Simulation summary

wurtzite AlN (P6₃mc, No. 186), Sc-for-Al substitution complexed with a Li-for-Al substitution (Sc_Al–Li_Al), charge 0, spin 1, about Cs symmetry, nucleus: Sc with 5 N at 2.02 to 2.88 Å, part of the defect, 4.42 Å from the atom with the most spin / r2SCAN on HSE06 geometries (remark: not checked against measurements) / scandium-45 quadrupole coupling constant (QCC) -15.9 MHz